At the LAK on r2SCAN geometries level, an O atom (bonded to 1 In, 1 Ga and 2 Zn; 3.17 Å from the defect) at an O vacancy holding one H (charge +1; as H on metal; the missing O was bonded to 1 In, 1 Ga and 2 Zn; nearest metals Ga at 1.9 Å, Zn at 2.0 Å, In at 2.1 Å, Zn at 2.6 Å and Ga at 3.5 Å) in a-InGaZnO₄ model prepared by cooling at 270 K/ps (remark: such values missed their lab check; a learned potential made the glass) shows a quadrupole coupling C_Q of ¹⁷O of 2.56 MHz.